ZrNbMoO6(AsO4) (space group P4_2) (carriers: holes) was studied in HSE06 with spin-orbit coupling where it matters, averaged at 300 K, over all directions, where its mean hole mass in HSE06 equals 0.60 mₑ. ordered Mg0.25Cd0.75Se (space group P-43m) was studied in Boltzmann equation in r2SCAN+rVV10, where its ratio of the best direction's lattice thermal conductivity to the worst's at 300 K by the Boltzmann equation in r2SCAN equals 1.00, its lattice thermal conductivity in its worst direction at 300 K by the Boltzmann equation in r2SCAN equals 4.73 W/(m K), its mean width of the phonons, as a share of their frequency, in r2SCAN with dispersion forces at 300 K equals 1.9 % and its mean lattice thermal conductivity at 300 K by the Boltzmann equation in r2SCAN equals 4.73 W/(m K).